DFT results

Compound	Symmetry	Case	Functional	Result
NaCuS	Pnma	-	r2SCAN+rVV10	theoretical Kane energy of the transition across the least direct gap 0.00 eV
hexagonal Sc2C3N6	P63/mcm, hexagonal	gap: HSE06, wavelength: 589, thickness: 500	r2SCAN	theoretical Kane energy of the transition across the least direct gap 0.00 eV
orthorhombic RbBr3	Pnnm, orthorhombic	-	r2SCAN	theoretical Kane energy of the transition across the least direct gap 0.00 eV
tetragonal BeCa2N2	I4/mmm, tetragonal	-	r2SCAN	theoretical Kane energy of the transition across the least direct gap 0.00 eV
hexagonal NbNaSe2	P63/mmc, hexagonal	-	r2SCAN+rVV10	theoretical Kane energy of the transition across the least direct gap 2.47 eV; theoretical height of the onset of absorption above the band gap 0.61 eV
rhombohedral SnAlTe	R-3m, rhombohedral	-	r2SCAN+rVV10	theoretical Kane energy of the transition across the least direct gap 0.32 eV; theoretical height of the onset of absorption above the band gap 0.94 eV
tetragonal Ga5In4Cs3	I-4m2, tetragonal	-	r2SCAN	theoretical Kane energy of the transition across the least direct gap 1.44 eV; theoretical height of the onset of absorption above the band gap 0.22 eV
cubic MoGa4Cd3O12	Ia-3, cubic	-	r2SCAN	theoretical Kane energy of the transition across the least direct gap 0.00 eV
orthorhombic Ta2BaS4	Pmm2, orthorhombic	-	r2SCAN+rVV10	theoretical Kane energy of the transition across the least direct gap 1.03 eV
chalcopyrite SnZnP2	I-42d, tetragonal	-	r2SCAN	theoretical Kane energy of the transition across the least direct gap 12.56 eV; theoretical height of the onset of absorption above the band gap 0.06 eV
rhombohedral Na3Cs3As2	R-3m, rhombohedral	-	r2SCAN+rVV10	theoretical Kane energy of the transition across the least direct gap 3.61 eV; theoretical height of the onset of absorption above the band gap 0.25 eV
NbS3	Pnma	-	r2SCAN+rVV10	theoretical Kane energy of the transition across the least direct gap 0.17 eV
tetragonal Al2CaSe4	I422, tetragonal	-	r2SCAN	theoretical Kane energy of the transition across the least direct gap 0.04 eV
tetragonal CuBaTeF	P4/nmm, tetragonal	-	r2SCAN+rVV10	theoretical Kane energy of the transition across the least direct gap 0.00 eV
orthorhombic NbRbS3	Cmc21, orthorhombic	gap: HSE06, wavelength: 589, thickness: 500	r2SCAN	theoretical Kane energy of the transition across the least direct gap 0.00 eV
tetragonal HgK2F2	I4/mmm, tetragonal	-	r2SCAN+rVV10	theoretical Kane energy of the transition across the least direct gap 3.30 eV